{"formula": "MgPt2Al", "sg": "I4/mmm", "xc": "optB88-vdW", "DOS near EF (about ±0.2 eV) [states/eV per atom]": 0.317, "mean Fermi velocity ⟨vF⟩ [10⁵ m/s]": 8.021}